Computed values

crystal, space group, case, method, remark, result
cubic carbon, Fd-3m, "lithium interstitial defect (Li_i), neutral, 1 unpaired electron, 1e20 defects/cm³", HSE06 (partly with r2SCAN force constants) + T-matrix and Boltzmann transport, "the same calculation in r2SCAN missed its lab check; leaves out scattering by the defect's spin or reorientation; from a small supercell, whose images affect the defect strongly", relative lowering of the 300 K lattice thermal conductivity 56 %; defect-induced thermal resistivity at room temperature 0.50 m K/kW
gaseous CFI, -, name: fluoroiodomethylene, binary-encounter-Bethe (BEB) theory on G0W0 levels//ωB97X-D3(BJ), not checked against measurements, total electron-impact ionization cross section at 70 eV 8.03 Å²; total electron-impact ionization cross section at 100 eV 7.71 Å²; total electron-impact ionization cross section at 200 eV 6.06 Å²; total electron-impact ionization cross section at 500 eV 3.55 Å²; total electron-impact ionization cross section at 1000 eV 2.15 Å²
amorphous In-Ga-Zn oxide (In:Ga:Zn = 3:2:1), -, "H atom (neighbours In at 1.85 Å (which has 5 O), In at 1.89 Å (5 O); nearest O at 2.43 and 2.45 Å) at interstitial H (charge -1; as H on metal; nearest metals In at 1.9 Å, In at 1.9 Å, Zn at 2.3 Å, In at 2.7 Å and Ga at 3.3 Å)", r²SCAN, "such values missed their lab check, which had only other elements; a learned potential made the glass; usually not the lowest form at this charge", electric quadrupole coupling constant C_Q of the ²H nucleus 0.048 MHz; asymmetry η_Q of the quadrupole coupling tensor 0.67
"aqueous conversion of [Ru(C6H18N4)(H2O)2]³⁺ (octahedral, doublet, ligand bound by 4 amine N) to [Ru(C6H19N4)(OH)(H2O)2]³⁺ (octahedral, doublet, ligand bound by 3 amine N, protonated at amine N)", -, "balanced by liquid water; ligand, in any protonation state: triethylenetetramine", PBE0-D3(BJ)/SMD//B3LYP-D4 with no outer waters, not checked against measurements, standard free energy change ΔG° at 25 °C 19.9 kJ mol⁻¹
bare TiSi2 (001) substrate (C54 phase), -, "Al atom (in C2H6Al; bonded to 2 C, and to 2 Si and 2 Ti of the surface) of reacted AlHMe2 (split into C2H6Al (on Si and Ti) and H (on Si and Ti)), coverage 0.64 per nm²", r2SCAN+rVV10, "the thin slab distorts; the surface is metastable, as it has a lower form; other products may be lower", minimum Al–C bond length 1.99 Å; longest Al–C bond length 2.00 Å; shortest Al–Si bond length to the surface 2.44 Å; maximum Al–Si bond distance to the substrate 2.47 Å; shortest Al–Ti bond length to the surface 2.95 Å; maximum Al–Ti bond distance to the substrate 2.97 Å
Mo(211) + 16.5 N/nm² (adsorbed on the bare surface), -, 0.97 nm² cell, r2SCAN+rVV10, "a rebuilt layer, which a real surface needn't reach; from a provisional projection; its electronic state is in doubt; r2SCAN+rVV10's magnetism here may be an artefact", "initial mean ICOHP of intact Mo–Mo backbonds, surface Mo later bonded to 1 added N -2.03 eV; mean ICOHP of the intact Mo–Mo back bonds after modification, for surface Mo bonded to 1 added N -1.77 eV"
Si3N4 on the polar faces of Al0.25Ga0.75N, -, N atom (bonded to 3 Si at 1.65 to 2.01 Å; 1.6 Å from the defect's centre; 3.7 Å into the amorphous Si3N4 from the interface at the N face (000-1) of Al0.25Ga0.75N) at an N vacancy (charge +1; 2.3 Å into the amorphous Si3N4 from the interface at the N face (000-1) of Al0.25Ga0.75N) in a stack, HSE06 ΔSCF, atoms' shifts narrowly missed their lab check; one small model of the interface; includes a wider rearrangement of the stack; a bond of the stack has broken; a lower structure may be missing, "E_B(N 1s, with defect) − E_B(N 1s, same atom without defect) 0.30 eV"
amorphous indium zinc oxide with an atomic In:Zn ratio of 2:1, -, "Zn atom (with a share of the trapped electrons; neighbours O at 1.96, 1.99 and 2.08 Å; nearest metal In at 2.82 Å; 4.08 Å from the defect) at interstitial H (charge -1; as a hydroxyl; nearest metals Zn at 2.5 Å, In at 2.5 Å, Zn at 2.5 Å, In at 2.9 Å and Zn at 3.1 Å)", r2SCAN ΔSCF, "not checked against measurements; a learned potential made the glass; it may ionize in a larger cell; metals trap two of the electrons, and in HSE06 such forms are almost never as stable as charge +1; without the cell's charged background, about 0.2 eV higher per unit of positive charge", Zn 2p binding energy relative to the average for zinc in the defect-free film -0.09 eV
ZB AlN containing 4.17% indium and 4.17% gadolinium (cation basis), -, "stress-free, one quasi-random Al44In2Gd2N48 cell", r2SCAN+rVV10, -, volume/cation 21.72 Å3
Pmc21 MgZnO2 doped with 1.3×10^21 cm^-3 Ta on Zn sites (6.25% substitution), -, "ordered alloy, periodic array of neutral dopants, at the undoped r2SCAN lattice, site symmetry m, no spin-orbit coupling", LAK on r2SCAN geometries, "not checked against measurements; another form is close in energy, and other methods may prefer it; its carriers are neither clearly free nor bound", "centroid of the second-lowest Ta d resonance in the conduction band, measured from the valence band maximum 5.37 eV; bottom of the second-lowest Ta d level in the conduction band above the valence band edge 5.25 eV; top of the second-lowest Ta d level in the conduction band above the valence band edge 5.56 eV; occupancy of the second-lowest-energy Ta d-like state in the CB 0.0 %; fraction of the second-lowest Ta d conduction-band state localized on Ta 58 %"
amorphous indium gallium oxide with an atomic In:Ga ratio of 1:2, -, "O atom (bonded to 1 In and 2 Ga; 2.71 Å from the defect) at an O vacancy holding one H (charge +1; as H on metal; the missing O was bonded to 3 Ga; nearest metals Ga at 1.6 Å, Ga at 2.8 Å, Ga at 2.9 Å, In at 3.1 Å and Ga at 3.5 Å)", r²SCAN, such values missed their lab check; a learned potential made the glass, ¹⁷O quadrupolar coupling constant C_Q 4.40 MHz; asymmetry η_Q of the quadrupole coupling tensor 0.26
the reaction SiH3Cl* → SiH3* + Cl* on Si-terminated tetragonal MoSi2(112) precovered with 2.4 (CH3)3CN per nm², -, 1.65 nm² cell, rev-vdW-DF2, "the barrier may be too low, as DFT didn't follow the whole path", r(Si···Cl) of the scissile bond in the transition structure 2.77 Å; TS imaginary mode frequency with a frozen slab (absolute value) 177 1/cm; net Bader charge of the adsorbate at the transition state -0.64 e; change in forward activation energy on including zero-point energy -0.09 eV